{"formula": "perovskite phase of BaSnO3", "case": "(001) film at +1% biaxial strain, space group Fmmm", "xc": "DFT (PBEsol)", "remark": "not checked against measurements; its symmetry isn't settled", "strain-induced energy change ΔE from the zero-stress state [meV per formula unit]": 11.8, "mean in-plane stress σ∥ (tension positive) [GPa]": 2.7}
{"formula": "the gas-phase ion-pair formation e⁻ + SnCl3(OiPr) → SnCl3⁻ + OiPr⁺ (rearranged) + e⁻", "xc": "ωB97M-V//ωB97X-D3(BJ)", "remark": "not checked against measurements", "reaction threshold energy from thermochemistry at 0 K [eV]": 4.62}
{"formula": "undercoordinated Si atom with three O neighbours near the interface of 4H-SiC/SiO2 on the polar faces of the 4H-SiC", "case": "4.6 Å into the amorphous SiO2 from interface 1, the Si face, (0001), of 4H-SiC against SiO2, total charge 0, reaction: Si-Cl + H2O → Si-OH + HCl", "xc": "RPBE + transition-state theory with a kT/h prefactor", "remark": "one path at one site in one model; an end point may not be fully relaxed; a higher saddle may be missing; the path dips below its end; the products have a lower arrangement; not checked against measurements", "log10 of the backward rate constant in s⁻¹, including ZPE correction, at 125 °C": -1.2, "log10 of the backward rate constant in s⁻¹, including ZPE correction, at 400 °C": 4.8}
{"formula": "wurtzite beryllium monoxide", "case": "Zn_Be, electrically neutral, 1x10^20 defects/cc", "xc": "HSE06 (partly with r2SCAN force constants) + T-matrix and Boltzmann transport", "remark": "the same calculation in r2SCAN missed its lab check", "phonon thermal conductivity normal to the c-axis at 300 K [W/mK]": 178, "c-axis lattice thermal conductivity κL at 300 K [W/mK]": 186}
{"formula": "amorphous InGaZnO4 with 6.9 OH per nm²", "case": "Cl atom (bonded to Al, and to Ga of the surface) of intact adsorbed AlCl3, coverage 0.86 per nm²", "xc": "HSE06 ΔSCF on r2SCAN+rVV10 geometries", "remark": "its lab check passed, but had no case like this; one small patch, and a learned potential made the glass; the surface is metastable, as it has a lower form; a bond of the surface opens", "binding energy Eb of the chlorine 2p3/2 level with respect to the vacuum level of the surface without adsorbates (calibrated to one measured line) [eV]": 204.06}
{"formula": "gaseous WO2I", "xc": "ωB97M-V//PBE0-D3(BJ)", "2S+1 of the ground state": 2}
{"formula": "methylated amorphous SiO2 as a model for SiOCH, with 2.8 Si–CH3 nm⁻² and 1.4 OH nm⁻²", "case": "bis(cyclopentadienyl)ruthenium adsorbed, 1.45 nm² of surface per supercell", "xc": "transition-state theory on rev-vdW-DF2//r2SCAN+rVV10", "remark": "not checked against measurements; one patch of a glass that a learned potential made; the slab may have a lower form", "Arrhenius activation energy of molecular desorption at 250 °C [eV]": 0.53, "log10 k_des (k_des in s⁻¹) for desorption of the intact molecule at 150 °C": 10.1, "log10 k_des (k_des in s⁻¹) for desorption of the intact molecule at 250 °C": 11.4, "log10 k_des (k_des in s⁻¹) for desorption of the intact molecule at 350 °C": 12.2, "log10 k_des (k_des in s⁻¹) for desorption of the intact molecule at 450 °C": 12.7}
{"formula": "ordinary-density a-SiO2 from a bond-switching model, with one extra Al atom", "case": "q = 0, average of the lowest-energy sites of the cells", "xc": "DD-PBE0 on r2SCAN geometries", "remark": "not checked against measurements; the glass is a bond-switching model", "solution energy relative to a free Al atom [eV]": -1.48}
{"formula": "gas-phase dissociation InMe2(NEtMe)⁻ → InMe(NEtMe) + CH3⁻", "xc": "ωB97M-V//ωB97X-D3(BJ)", "remark": "not checked against measurements", "dissociation energy at 0 K [eV]": 3.02}
{"formula": "moly disilicide (MoSi2)", "sg": "#139", "case": "diffusion of interstitial Ta", "xc": "PBEsol on r2SCAN geometries", "remark": "not checked against measurements; may not be converged with the cell's size", "formation energy of the highest transition state for Ta migration, referenced to bulk Ta [eV]": 8.95}
{"formula": "P42/nmc-phase HfO2 whose cation sites are 3.12% Mg and whose O sites are 1.56% vacant, the vacancies compensating the dopant", "case": "epitaxially strained to the (111) plane of the polar phase at -3% biaxial strain, in its own lowest-energy orientation, single Hf31MgO63 SQS", "xc": "DFT (PBEsol)", "remark": "the same calculation in r2SCAN+rVV10 missed its lab check; the tetragonal cell is distorted, and is tetragonal only on average", "average clamped static dielectric constant": 19.4, "clamped out-of-plane static dielectric constant, with the fourfold axis tilted about 55° from the normal": 15.6, "lowest principal static dielectric constant at constant strain": 15.4, "ε2^S (static, ε1^S ≤ ε2^S ≤ ε3^S, principal values)": 18.6, "maximum principal value of the clamped static dielectric tensor (constant strain)": 24.3}
{"formula": "a single Sn adatom on monolayer MoS2", "xc": "rev-vdW-DF2", "remark": "the same calculation in r2SCAN+rVV10 missed its lab check on metal adatoms; functionals disagree on its spin", "adatom adsorption energy, E_ads = E(slab+atom) − E(slab) − E(atom) [eV]": -1.210}